Simulation summary

Within rMS-RPBEl, BaCu2HfTe4 (space group I222) is found to have a formation energy from the elements of -0.66 eV/atom.

CuAgAl2O4 (space group P-6m2) (1/1 superlattice) was studied in PBEsol, where its compression modulus equals 176 GPa.